Simulation summary

Crystal	Symmetry	Theory	net magnetization [μB per atom]
La2SiO5	P21/c	r²SCAN	0.00
monoclinic MnZrO4	No. 13	r²SCAN	0.00